Simulation summary

monoclinic HfO2, calcium-yttrium pair (CaHf–YHf); HSE06; association energy for EF at midgap (> 0 is attractive) -0.38 eV; association energy for EF at the CBM (> 0 is attractive) -0.38 eV